First-principles data

Al2GaInOS5 (P1), +3% (001) biaxial strain by SevenNet-l3i5 (machine-learned potential) => strain energy Es 12.59 meV per atom, average in-plane stress (σxx + σyy)/2 (tensile > 0) 3.253 GPa
Ca2SnSb (Amm2), +1.6% biaxial strain in the (010) plane by MACE-MPA-0 (machine-learned potential) => strain energy Es 3.342 meV per atom, average in-plane stress (σxx + σyy)/2 (tensile > 0) 1.071 GPa
cubic perovskite RbZnF3 (Pm-3m), +1.5% shear strain between [110] and [001] by GGA-PBE => strain energy Es 0.386 meV per atom, shear component of the stress tensor 0.554 GPa
Al3Ga2Sb5 (Imm2), -0.75% (100) biaxial strain by PET-OMAD-S+D3(BJ) (machine-learned potential) => strain energy Es 1.113 meV per atom, average in-plane stress (σxx + σyy)/2 (tensile > 0) -0.834 GPa
HfS8Ti2Zr (Cmm2), -1% (001) biaxial strain by GGA-PBE => strain energy Es 1.958 meV per atom, average in-plane stress (σxx + σyy)/2 (tensile > 0) -1.362 GPa
BST50 (Amm2), uniaxially strained by -3% along [001] by GGA-PBEsol => strain energy Es 8.593 meV per atom, longitudinal stress in uniaxial tension (+) or compression (−) -7.628 GPa
manganese sulfide (R-3m), -3.6% (0001) biaxial strain by SevenNet-0 (machine-learned potential) => strain energy Es 16.14 meV per atom, average in-plane stress (σxx + σyy)/2 (tensile > 0) -4.501 GPa
O2RhS2Sr2 (Imm2), +3% (001) biaxial strain by MACE-MPA-0 (machine-learned potential) (remark: doubtful: it relaxed to a cell whose proportions differ from the given one's by over 8%) => strain energy Es 9.936 meV per atom, average in-plane stress (σxx + σyy)/2 (tensile > 0) 2.741 GPa